Li2Ni3O8Ru (P1, #1) by r²SCAN+U -> heat of formation -1.23 eV/atom
Ba3S6Tm2 (Cmcm, #63) by HSE06 -> heat of formation -2.25 eV/atom